Computed values

## gaseous SiMe2(OtBu), name: (tert-butoxo)dimethylsilicon
binary-encounter-Bethe (BEB) theory on G0W0 levels//ωB97X-D3(BJ) results
remark: not checked against measurements
electron energy at the ionization cross section maximum: 72 eV

## gaseous GeMe2Cl2, name: dichlorodimethylgermane
binary-encounter-Bethe (BEB) theory on G0W0 levels//ωB97X-D3(BJ) results
remark: not checked against measurements
electron energy at the ionization cross section maximum: 68 eV

## gaseous CFBr3, name: tribromofluoromethane
binary-encounter-Bethe (BEB) theory on G0W0 levels//ωB97X-D3(BJ) results
remark: not checked against measurements
electron energy at the ionization cross section maximum: 69 eV

## gaseous BCl3(thf), name: trichloro(tetrahydrofuran)boron
binary-encounter-Bethe (BEB) theory on G0W0 levels//ωB97X-D3(BJ) results
remark: not checked against measurements
electron energy at the ionization cross section maximum: 72 eV